Calculated properties

r²SCAN gives the scandium hafnium gold silicide ScHfAu4Si2 (Amm2) (in the ScHfPt4Si2 lattice) an average nearest-neighbor distance of 2.555 angstrom and a ⟨dNN⟩ (Au site, 3-fold coordination) of 2.498 angstrom.
PET-OMat-S (machine-learned potential) gives the Y-Ir-Co compound Y2IrCo3 (R-3m) a K0 of 112 GPa.